Computed values

Formula, Symmetry, Case, Method, Remark, Ionization energy [eV]
MnSn4Te5 (110) surface, I4, t_film = 13.8 Å, HSE12s, not the ground state, 4.53